a-HfO2 with a surface OH coverage of 6.7 per nm², reaction Hf(NMe2)4 → HfC8H24N4(H)* (in which the surface's O-H bond parts, with what it took from the surface in brackets; Hf(NMe2)4 = tetrakis(dimethylamido)hafnium) at a full inhibitor layer of hexamethyldisilazane (bound by SiMe3(NHSiMe3) + H* → SiC3H9* + SiC3H11N; 2.5 per nm²), less one molecule per cell,, cell footprint 1.19 nm², gas pressure set to 10 Pa
functional: transition-state theory on r²SCAN+rVV10
remark: not checked against measurements; a product has no bond to the surface, and might desorb; one patch of a glass that a learned potential made; the product can fall back, so it assumes a further step that takes 1 s; with estimated vibrations
lg(r_net / s⁻¹) per site, competing pathways excluded, T = 150 °C: -10.5
lg(r_net / s⁻¹) per site, competing pathways excluded, T = 250 °C: -12.5
lg(r_net / s⁻¹) per site, competing pathways excluded, T = 350 °C: -13.8

clean Mo(110) surface, reaction Hf(NMe2)4 → C8H23HfN4* + H* (by C-H scission; Hf(NMe2)4 = tetrakis(dimethylamido)hafnium) at a full inhibitor layer of (dimethylamino)trimethylsilane (bound by SiMe3(NMe2) → SiC5H14N* + ½ H2; 2.0 per nm²), cell footprint 1.54 nm², gas pressure set to 10 Pa
functional: transition-state theory on rev-vdW-DF2//r²SCAN+rVV10
remark: not checked against measurements; an unconfirmed saddle; assumes that the H is carried off; the inhibitors move aside, over an unknown barrier; with estimated vibrations
lg(r_net / s⁻¹) per site, competing pathways excluded, T = 150 °C: -12.1
lg(r_net / s⁻¹) per site, competing pathways excluded, T = 250 °C: -11.0
lg(r_net / s⁻¹) per site, competing pathways excluded, T = 350 °C: -10.2

clean W(110) surface, reaction [Cl]* + Hf(NMe2)4 → NMe2* + [Cl]Hf(NMe2)3 (Hf(NMe2)4 = tetrakis(dimethylamido)hafnium) at a full inhibitor layer of trichloro(propyl)silane (bound by Si(nPr)Cl3 → SiC3H7* + 3 Cl*; 1.3 per nm²), cell footprint 1.48 nm², gas pressure set to 10 Pa
functional: transition-state theory on optB88-vdW//r²SCAN+rVV10
remark: not checked against measurements; from a constrained structure, not a true saddle; with estimated vibrations
lg(r_net / s⁻¹) per site, competing pathways excluded, T = 150 °C: 4.0
lg(r_net / s⁻¹) per site, competing pathways excluded, T = 250 °C: 2.4
lg(r_net / s⁻¹) per site, competing pathways excluded, T = 350 °C: 1.0

a-Si3N4 with an areal density of 4.3 per nm² for NH2 and 4.3 per nm² for NH, reaction PhCOOH → C7H5O2* + H* (by O-H scission, opening one of the surface's Si-N bonds; PhCOOH = benzoic acid), cell footprint 1.16 nm², gas pressure set to 10 Pa
functional: transition-state theory on optB88-vdW//r²SCAN+rVV10
remark: r2SCAN+rVV10 missed its lab check on sticking probabilities; its edge-sharing tetrahedra may be unusually reactive; one patch of a glass that a learned potential made; the product can fall back, so it assumes a further step that takes 1 s; the saddle covers only part of the step; the slab has a lower form; with estimated vibrations
lg(r_net / s⁻¹) per site, competing pathways excluded, T = 150 °C: 1.7
lg(r_net / s⁻¹) per site, competing pathways excluded, T = 250 °C: -0.8
lg(r_net / s⁻¹) per site, competing pathways excluded, T = 350 °C: -3.0
lg(r_net / s⁻¹) per site, competing pathways excluded, T = 450 °C: -4.5

a-Al2O3 with a surface OH coverage of 7.2 per nm², reaction Ta(NMe2)5 → Ta(NMe2)4* + NMe2* (Ta(NMe2)5 = pentakis(dimethylamido)tantalum), cell footprint 1.11 nm², gas pressure set to 10 Pa
functional: transition-state theory on optB88-vdW//r²SCAN+rVV10
remark: r2SCAN+rVV10 missed its lab check on sticking probabilities; a higher saddle may lie on the way; a lower path may exist; crowded by its periodic images; includes a rearrangement of the surface; one patch of a glass that a learned potential made; other bonds change too; the slab has a lower form; with estimated vibrations
lg(r_net / s⁻¹) per site, competing pathways excluded, T = 150 °C: -18.2
lg(r_net / s⁻¹) per site, competing pathways excluded, T = 250 °C: -14.0
lg(r_net / s⁻¹) per site, competing pathways excluded, T = 350 °C: -12.3
lg(r_net / s⁻¹) per site, competing pathways excluded, T = 450 °C: -11.0

amorphous SiO2 with 4.1 OH per nm², reaction [C2H2O2]H* + RuO4 → [C2H2O2]ORuO2(OH)* at a full inhibitor layer of acetic acid (bound by AcOH + OH* → C2H3O2* + H2O; 3.4 per nm²), less one molecule per cell,, 1.45 nm² cell, gas at 10 Pa
functional: transition-state theory on rev-vdW-DF2//r²SCAN+rVV10
remark: not checked against measurements; one patch of a glass that a learned potential made; the slab has a lower form; with estimated vibrations
lg(r_net / s⁻¹) per site, competing pathways excluded, T = 150 °C: -10.6
lg(r_net / s⁻¹) per site, competing pathways excluded, T = 250 °C: -8.6
lg(r_net / s⁻¹) per site, competing pathways excluded, T = 350 °C: -7.3

clean Ru(0001) surface, reaction [C2H2N3]H* + HfCp(NMe2)3 → [C2H2N3]Hf(C5H5)(NMe2)2* + HNMe2 (HfCp(NMe2)3 = (cyclopentadienyl)tris(dimethylamido)hafnium) at a full inhibitor layer of 1,2,4-triazole (bound by triazole → C2H3N3*; 3.8 per nm²), less one molecule per cell,, cell footprint 1.57 nm², gas pressure set to 10 Pa
functional: transition-state theory on r²SCAN+rVV10
remark: not checked against measurements; an unconfirmed saddle; the separated products may be too high; with estimated vibrations
lg(r_net / s⁻¹) per site, competing pathways excluded, T = 150 °C: 4.1
lg(r_net / s⁻¹) per site, competing pathways excluded, T = 250 °C: 3.8
lg(r_net / s⁻¹) per site, competing pathways excluded, T = 350 °C: 2.9